Computed values

With r2SCAN, we obtain for NaCaCrVO4 (space group P2/m) a mass per unit volume of 4.41 g/cc, an energy above the convex hull of competing phases of 53 meV per atom and a cohesion energy of 5.32 eV per atom.

Calculations on Y2MgO4 (space group P-3m1) with r2SCAN yield a mass per unit volume of 4.89 g/cc, an energy above the convex hull of competing phases of 70 meV per atom and a cohesion energy of 6.59 eV per atom.